Simulation summary

## BaSnF4 (P4/nmm), scheme: MBD-FI, parts: layers
HSE06+MBD-FI (on r2SCAN+rVV10's structures) results
exfoliation energy E_exf from HSE06 with the MBD-FI dispersion correction: 17.5 meV/Å^2